Calculated properties

Compound & Method & Remark & Area-specific resistance [fΩ m²] & Average electron reflection coefficient [%] & Areal Landauer conductance [×10¹⁵ S/m²] \\
\hline
the Σ83 (992)[1-10] symmetric tilt grain boundary in bcc W & PBEsol + Landauer transport & the same calculation in r2SCAN missed its lab check & 1.14 & 50.4 & 0.4438 \\